BEEF-vdW gives a vanadium atom occupying a niobium lattice site (site 2 of 3) in intermetallic Nb5Ir4Zn (space group P4/mmm, tetragonal) (site fraction 1/20) (remark: doubtful: it includes the strain energy of another functional's geometry) a substitutional energy of 0.28 eV. PBEsol gives a Mn_Ni center in intermetallic Ti2NiAu (space group P4mm, tetragonal) (site fraction 1/8) a substitutional energy of 1.05 eV. PET-OMAD-S (machine-learned potential) gives a Nb_Ta center (site 1 of 2) in Zr2Ta2MoC5 (zirconium tantalum molybdenum carbide) (space group Cm, monoclinic) (site fraction 1/6) a substitutional energy of 0.12 eV. OFR2 gives a Ni_V center in A15 trivanadium silicide (space group Pm-3n, cubic) (site fraction 1/24) (remark: doubtful: it includes the strain energy of another functional's geometry) a substitutional energy of -0.33 eV. HSE06 predicts that a Ga_In center (7-fold site) in intermetallic Pt3In4 (space group R-3m, rhombohedral) (site fraction 1/16) has a substitutional energy of -0.23 eV. PET-OMAD-S (machine-learned potential) predicts that a Mo_Nb center in C2N2NbZr3 (space group R-3m, rhombohedral) (site fraction 1/4) has a substitutional energy of 1.46 eV. r2SCAN+SOC gives Sn substituting for Sb (site 2 of 3) in Ga4PSb3 (space group R3m) (1 in 12) (remark: doubtful: it includes the strain energy of another functional's geometry) a substitutional energy of 0.74 eV. PBEsol+D3 gives a Hg_Cd center in ordered Mg0.75Cd0.25S (space group P-43m, cubic) (site fraction 1/8) (remark: doubtful: it includes the strain energy of another functional's geometry) a substitutional energy of 0.70 eV. PET-OMat-S (machine-learned potential) predicts that a Rh_Hg center in beta-mercuric sulfide (space group F-43m, cubic) (site fraction 1/16) has a substitutional energy of 0.97 eV. MACE-MPA-0 (machine-learned potential) predicts that Fe substituting for Mn in YMn6Sn6 (space group P6/mmm) (1 in 18) has a substitutional energy of 0.16 eV. r2SCAN+SOC predicts that P substituting for C in Hf4ZrC4 (space group I4/m) (1 in 16) (remark: doubtful: it includes the strain energy of another functional's geometry) has a substitutional energy of 0.52 eV. r2SCAN+rVV10 predicts that a Cd_Au center in intermetallic Y2Rh3Au (space group R-3m, rhombohedral) (site fraction 1/4) has a substitutional energy of 0.75 eV. HSE06 predicts that a Ge_As center in AsCu3SSe3 (space group Cm, monoclinic) (site fraction 1/4) has a substitutional energy of -0.67 eV. HSE06 gives a Se_Te center (site 3 of 3) in Ag2SnTe3 (silver tin telluride) (space group Cc, monoclinic) (site fraction 1/18) a substitutional energy of -0.17 eV. r²SCAN gives a Nb_Mo center in Ti2WMoC3 (titanium tungsten molybdenum carbide) (space group P1, triclinic) (site fraction 1/4) a substitutional energy of -0.67 eV. r2SCAN+SOC predicts that a Mg_Zn center in intermetallic ZnAl (space group P4/mmm, tetragonal) (site fraction 1/16) (remark: doubtful: it includes the strain energy of another functional's geometry) has a substitutional energy of 0.02 eV. PET-MAD-S 1.6 (machine-learned potential) predicts that a bismuth dopant on an aluminum site in B2 RhAl (1 in every 16 substituted) has a substitutional energy of 4.49 eV. r²SCAN predicts that a Ga_Ge center in EuGeHgSe4 (space group Ama2, orthorhombic) (site fraction 1/4) has a substitutional energy of -1.10 eV. r²SCAN predicts that a Ge_Si center in Ba2PtSi (barium platinum silicide) (space group Amm2, orthorhombic) (site fraction 1/8) has a substitutional energy of -0.15 eV. PBEsol predicts that a Ca_Zr center in Ruddlesden-Popper Ba2O4Zr (site fraction 1/5) has a substitutional energy of 6.83 eV. MACE-MPA-0 (machine-learned potential) gives a Li_Cu center (6-fold site) in Ni3Cu3S8 (nickel copper sulfide) (space group R-3m, rhombohedral) (site fraction 1/6) a substitutional energy of -1.07 eV. r2SCAN+rVV10 predicts that a S_Se center in beryllium selenide (space group P-3m1, trigonal) (site fraction 1/18) (remark: doubtful: it includes the strain energy of another functional's geometry) has a substitutional energy of -0.58 eV. PBEsol gives a Cr_Ta center in M'-type gadolinium tantalate (site fraction 1/4) a substitutional energy of 4.66 eV. HSE06 gives a Na_Li center in Li2CuAs (lithium copper arsenide) (space group P-3m1, trigonal) (site fraction 1/36) a substitutional energy of 0.79 eV.